* Sr<sub>2</sub>Bi<sub>2</sub>O<sub>2</sub>S<sub>3</sub> (space group C2/m, #12), fluorine-on-sulfur substitution (FS), most favourable growth environment for this defect, position 4i, (x, y, z) = (0.37, 0, 0.29): r2SCAN with HSE06 band edges (remark: further charges may be stable) energy of defect formation with the Fermi level at the gap centre 1.16 eV
* SiSe<sub>2</sub> (space group P2<sub>1</sub>/c, #14), silicon-on-selenium antisite (SiSe), Wyckoff position 4e (0.16, 0.03, 0.2), at the chemical potential limit most favorable to the defect: r2SCAN+rVV10 with HSE06 band edges energy of defect formation with the Fermi level at the gap centre 2.08 eV
* K2SrP4O12 (space group I-4), N on O's site, site 8g at 0.05 0.8 0.57, in the growth that favours it most: r2SCAN with HSE06 band edges energy of defect formation with the Fermi level at the gap centre 1.23 eV
* SrBiSe<sub>2</sub>F (space group P4/nmm, #129), selenium monovacancy (VSe), 2c position, (x, y, z) = (0.25, 0.25, 0.81), growth chemical potentials minimizing the defect's E<sub>form</sub>: r2SCAN+rVV10 with HSE06 band edges (remark: further charges may be stable; By its imaginary polar vibration the perfect crystal would distort at 0 K, and these numbers are for the undistorted form) energy of defect formation with the Fermi level at the gap centre 0.18 eV
* wurtzite AlAs (space group P63mc), C on As's site, in the growth that favours it most: r2SCAN with HSE06 band edges energy of defect formation with the Fermi level at the gap centre 0.90 eV
* NiAs-type MgTe (space group P63/mmc), I on Te's site, in the growth that favours it most: r2SCAN+rVV10 with HSE06 band edges energy of defect formation with the Fermi level at the gap centre -0.31 eV
* BiCoSe (space group P2<sub>1</sub>3, #198), antimony-on-selenium substitution (SbSe), in the growth environment that most promotes this defect: r2SCAN with HSE06 band edges energy of defect formation with the Fermi level at the gap centre 0.74 eV
* Cu<sub>2</sub>HgO<sub>4</sub> (space group I4<sub>1</sub>/a, #88), mercury monovacancy (VHg), at the chemical potentials of the host's decomposition phases: r2SCAN with HSE06 band edges (remark: further charges may be stable) energy of defect formation with the Fermi level at the gap centre 3.56 eV
* Ba<sub>2</sub>ScO<sub>3</sub>F (space group I4mm, #107), oxygen monovacancy (VO), 4b lattice site, (x, y, z) = (0, 0.5, 0.14), growth limit where this defect forms most easily: r2SCAN with HSE06 band edges (remark: further charges may be stable) energy of defect formation with the Fermi level at the gap centre -0.57 eV
* Sc<sub>2</sub>TeSe<sub>2</sub> (space group Immm, #71), selenium-on-tellurium antisite (SeTe), in the growth environment that most promotes this defect: r2SCAN+rVV10 with HSE06 band edges energy of defect formation with the Fermi level at the gap centre 0.17 eV
* Cu<sub>2</sub>HgIn<sub>2</sub>S<sub>5</sub> (space group Cm, #8), neodymium-on-mercury substitution (NdHg), in the growth environment that most promotes this defect: r2SCAN with HSE06 band edges energy of defect formation with the Fermi level at the gap centre 1.36 eV
* CaZn3O4 (space group Cm), Li on Zn's site, site 2a at 0.24 0 0.89, in the growth that favours it most: r2SCAN with HSE06 band edges energy of defect formation with the Fermi level at the gap centre 0.86 eV